r2SCAN run on tetragonal BaCo2Ge2 (barium cobalt germanide) (space group I4/mmm, tetragonal), (001) surface finished: E_surf = 0.82 J m⁻²
the Bethe-Salpeter equation (on r2SCAN's bands, from G0W0's gap) run on triclinic NaZn2(HPO4)(PO4) (space group P-1, triclinic) finished: computed optical gap (first bright exciton, based on the G₀W₀ band gap) = 7.04 eV
optB86b-vdW run on trigonal Mg2In2S5 (magnesium indium sulfide) (space group P-3m1, trigonal) finished: mass per unit volume = 3.61 g/cc, signed distance to the hull of all other phases (positive above) = 28 meV/atom
Meep, on r2SCAN+rVV10 with the gap of HSE06 run on RhAsSe (space group Pca21) finished: extinction ratio of the wire-grid polariser at a wavelength of 365 nm = 48.1 dB, wire grid polarizer transmission (365 nm) = 59 %
r2SCAN run on Li2ScAlS4 (space group C2) finished: ΔH_f = -1.65 eV atom⁻¹
an independent-particle absorption spectrum (r2SCAN+U) run on orthorhombic SmCuO3 (samarium copper oxide) (space group Pnma, orthorhombic) finished: theoretical maximum solar cell efficiency for a film 100 nm thick = 9.1 %
r2SCAN run on Y3AlGeSi4 (space group I41md), (001) surface finished: E_surf = 0.61 J m⁻²
r2SCAN+rVV10 run on monoclinic Hg3Se2S(100) surface (space group C2, monoclinic) finished: E_surf = 0.32 J m⁻²
r2SCAN run on rhombohedral NaSc2AsS2 (space group R-3m, rhombohedral) finished: magnetization M = 0.00 μB/atom
r2SCAN run on tetragonal Fe2NiPd intermetallic (space group P4/mmm, tetragonal), (110) surface finished: vacuum work function = 4.53 eV
r2SCAN+U run on triclinic Ca2Co11O22 (calcium cobalt oxide) (space group P-1, triclinic) finished: ΔH_f = -1.28 eV atom⁻¹
r2SCAN run on Y4ON3 (space group Pm-3m) finished: difference in reflectivity between polarization directions at a wavelength of 633 nm = 0 points, avg. imaginary dielectric constant from band-to-band transitions (800–2500 nm) = 2.9, volume-normalized absorption cross-section of a small spherical particle in water, averaged over λ = 700–1350 nm = 37.8 μm² per μm³, volume-normalized absorption cross-section of a small spherical particle in water, averaged over λ = 400–700 nm = 6.2 μm² per μm³
HSE06+D3 run on trigonal GaSeCl (space group P-3m1, trigonal) finished: mean atomic volume = 25.5 A^3/atom
r2SCAN run on MgZn2O3 (space group Immm) finished: lattice contribution to the thermal conductivity along a at 300 K (Boltzmann transport, r2SCAN functional) = 12.29 W/m·K, b-axis lattice thermal conductivity at 300 K from the Boltzmann transport equation with r2SCAN = 10.65 W/m·K, phonon thermal conductivity along the c axis at 300 K from r2SCAN Boltzmann transport calculations = 10.61 W/m·K, MFP below which phonons contribute 50% of κ_lat at 300 K (r²SCAN, BTE) = 156.2 nm, direction-averaged phonon thermal conductivity of the isotopically pure crystal at 300 K from the Boltzmann transport equation with r2SCAN = 11.34 W/m·K, fractional four-phonon contribution to the inverse lifetime of heat-carrying phonons at 300 K from Boltzmann transport theory at the r2SCAN level = 13.6 %
r2SCAN+D4, with independent particles run on rhombohedral Hf4Ta2C5 (hafnium tantalum carbide) (space group R-3m, rhombohedral) finished: extinction coefficient κ of the film at a wavelength of 248 nm = 1.90, film RI at 248 nm = 2.43
PBEsol run on tetragonal CaZr2MoIn2 intermetallic (space group P4/mmm, tetragonal) finished: ΔH_f = -0.30 eV atom⁻¹
G₀W₀@r2SCAN run on rhombohedral Rb6BaBi7O21 (rubidium barium bismuth oxide) (space group R-3, rhombohedral), start: r²SCAN finished: reduction in band dispersion at E_F by G₀W₀ corrections to r²SCAN = -16 %, occupied band width W_occ (G0W0 starting from r²SCAN) = 11.80 eV
rev-vdW-DF2 run on rhombohedral TlBi2As2 (thallium bismuth arsenide) (space group R-3m, rhombohedral) finished: ΔH_f = 0.09 eV atom⁻¹
r2SCAN run on triclinic K2GeH2 (space group P-1, triclinic) finished: ΔH_f = -0.13 eV atom⁻¹
r2SCAN run on monoclinic SnSi10N14 (space group P2_1/m, monoclinic) finished: bulk modulus K = 145 GPa
r2SCAN run on hexagonal CeFeCo3Cu intermetallic (space group P-6m2, hexagonal) finished: magnetization M = 0.99 μB/atom
r2SCAN run on Ba2Be2TiO6 (space group R-3m) finished: computed min. direct gap = 3.20 eV
r2SCAN run on tetragonal AgCu2PSe4(001) surface (space group I-42m, tetragonal) (remark: may be polar) finished: E_surf = 0.64 J m⁻²
the Boltzmann equation for a metal (r2SCAN, scaled by Ziman's formula, with PBEsol's spin-orbit correction) run on hexagonal Ta4CN3 (space group P-6m2, hexagonal), spin-orbit: if heavy finished: electrical resistivity due to phonon scattering at 77 K in the Ziman approximation, using r2SCAN with any correction for spin-orbit interaction = 2.27 μΩ·cm
r2SCAN+rVV10 run on monoclinic SbTe2 (space group P2_1/c, monoclinic) finished: magnetization M = 0.00 μB/atom
r2SCAN run on Be2GeSiN4 (space group I-4) finished: ΔH_f = -1.06 eV atom⁻¹
AMSET without the carriers' screening of phonons (r2SCAN's bands fitted to HSE06's, with spin-orbit coupling) run on tetragonal TlCuO (thallium copper oxide) (space group I-4m2, tetragonal), temperature: 600, bands: hse06, carriers: holes, doping: 19 finished: AMSET thermopower at 600 K for 10¹⁹ cm⁻³ hole doping = 510 μV/K, AMSET power factor S²σ at optimal hole doping at 600 K = 9.4 μW/(cm K²), maximum p-type power factor along the best axis at 600 K from AMSET = 10.7 μW/(cm K²), p-type power factor anisotropy at 600 K (AMSET, best-axis peak over worst-axis value at the same doping) = 1.5, maximum p-type thermoelectric figure of merit at 600 K (assumed κ_L) = 0.39
HSE06+D3, of the electrons alone, at long wavelengths run on Sb2TeSe2 (space group R-3m) finished: optical anisotropy Δn = 1.219, optical refractive index = 5.640
r2SCAN, with independent particles run on monoclinic BaIr2Si2 (barium iridium silicide) (space group P2_1/c, monoclinic) finished: extinction coefficient κ of the film at a wavelength of 193 nm = 1.66, film RI at 193 nm = 1.94, absorber thickness for OD = 3 at λ = 193 nm = 64 nm
r2SCAN, from the Fermi surface run on cubic Cu9Al3Ge (copper aluminum germanide) (space group P-43m, cubic) finished: average plasma frequency = 3.52 eV
r2SCAN run on CaY2O4 (space group Fd-3m) finished: high-frequency dielectric constant ε_∞ (r2SCAN) = 3.47
r2SCAN run on monoclinic Tm5As2S4(100) surface (space group P2/m, monoclinic) finished: vacuum work function = 2.23 eV